Simulation summary

PtSe2Br2 (C2/m), sheet, 2 layers | rVV10 | electron affinity: 5.35 eV
monoclinic RuSe2 (C2/m), 2D sheet, thickness of 3 layers | r2SCAN+D3(BJ) | electron affinity: 4.51 eV
(100) orthorhombic In3Ga2P5 surface (Imm2), film 8.0 angstroms in thickness | r2SCAN | electron affinity: 3.98 eV
Al4CO4 (Cmc21), (010) surface, 8.6 Å film | HSE06@PBE | electron affinity: 4.61 eV
CaMgS2, (001) surface slab, approximately 8 Å thick, indexed in the unit cell of the ordered structure | PBEsol | electron affinity: 2.06 eV
(11-20) trigonal Cd2Hg2SSe3 surface (P3m1), film 10.7 angstroms in thickness | r2SCAN | electron affinity: 4.56 eV
rhombohedral Bi2Te3 (R-3m), 2D sheet, thickness of 2 layers | LDA | electron affinity: 4.72 eV; vs experiment: Bi2Te3 (R-3m): electron affinity = 5.2 eV
(110) orthorhombic Ag2HgGeS2Te2 surface (Fmm2), film 12.0 angstroms in thickness | HSE12 (remark: doubtful: this k-mesh is coarse for a metal) | electron affinity: 3.95 eV
orthorhombic SiTe (Cmc2_1), 2D sheet, thickness of 2 layers | SCAN+rVV10 | electron affinity: 3.89 eV
(100) orthorhombic RbBa2TaO5 surface (Immm), film 4.0 angstroms in thickness | r2SCAN | electron affinity: 0.91 eV
(110) tetragonal Pb2Sn2S3Se surface (P4mm), film 5.9 angstroms in thickness | PBEsol | electron affinity: 3.08 eV
Nb2O3 (R-3), (10-11) surface, 12.5 Å film | PBEsol | electron affinity: 4.21 eV
(10-11) rhombohedral Li4BaAs2 surface (R-3m), film 11.4 angstroms in thickness | LAK | electron affinity: 1.72 eV
(110) cubic K2NaIrH6 surface (Fm-3m), film 8.5 angstroms in thickness | r2SCAN+SOC | electron affinity: 2.05 eV
In2GaPSb2 (I-4m2), (100) surface, 4.4 Å film | PBEsol | electron affinity: 3.97 eV
Mo4TeSe2S5, 2D sheet | sX-LDA (remark: doubtful) | electron affinity: 4.05 eV
(010) monoclinic Gd2OS2 surface (P2_1/c), film 10.4 angstroms in thickness | PBEsol | electron affinity: 3.82 eV
monoclinic InGa3Te2Se2 (Cm), 2D sheet, thickness of 2 layers | r2SCAN (remark: doubtful) | electron affinity: 4.64 eV
La2SnI2 (P-3m1), sheet, 2 layers | r2SCAN+D3(BJ) | electron affinity: 4.18 eV
(100) tetragonal Cd4SSe2Te surface (I-42m), film 6.1 angstroms in thickness | HISS | electron affinity: 3.46 eV
(10-10) trigonal Pb6STe5 surface (P-3m1), film 3.9 angstroms in thickness | LDA | electron affinity: 4.12 eV
ScZrTaO6 (P42nm), (100) surface, 7.2 Å film | HSE06 | electron affinity: 3.64 eV
monoclinic ZrTiI4 (Cm), 2D sheet, number of layers: 1 | LDA | electron affinity: 3.82 eV
Ca2PF (Pmmn), (010) surface, 8.5 Å film | PBEsol | electron affinity: 1.78 eV
(11-20) rhombohedral ZnGa4As4S surface (R3m), film 4.0 angstroms in thickness | mBEEF | electron affinity: 3.72 eV
(110) tetragonal Hg2STe surface (I-42d), film 8.8 angstroms in thickness | r2SCAN+SOC | electron affinity: 4.39 eV
HfSSe, V_Hf^0 center (next to 2 S and 4 Se) in a sheet, 36 atoms per supercell | HSE06 | electron affinity: 4.86 eV
CrI3, Mn_Cr center in a sheet, 1 out of 8 | HSE06 | electron affinity: 5.99 eV
(11-20) hexagonal RbAuTe surface (P6_3/mmc), film 7.0 angstroms in thickness | HSE06 | electron affinity: 2.52 eV
YI3, 2D sheet | LDA | electron affinity: 4.12 eV
Rb2TiBr4I2 (C2/m), (010) surface, 7.5 Å film | N12-SX | electron affinity: 4.21 eV
(010) orthorhombic Mg2SiO4 surface (Fddd), film 7.0 angstroms in thickness | r2SCAN+D3(BJ) | electron affinity: 3.35 eV